First-principles data

Al1 O4 W1 (space group Cmmm), Re replacing W (Re_W), on 1 of 4 sublattice sites / DFT-PBEsol / cell spin magnetic moment 0.996 μB
ordered ZnSe0.125Te0.875 (space group Cm), neutral Zn vacancy defect (Vac_Zn) (site 4 of 6), simulation box of 32 atoms / DFT (r2SCAN) / calculated largest spacing between adjacent energy levels near the Fermi level 1.565 eV / calculated HOMO-LUMO energy gap ΔE_HL 0.000 eV